Computed values

According to HSE06, rhombohedral Li2MgZnH6 (R3) (remark: doubtful: the cell and its end members may not have kept one structure) has an energy of mixing from LiMgH3 and LiZnH3 in the R3c structure of 18.08 meV/atom.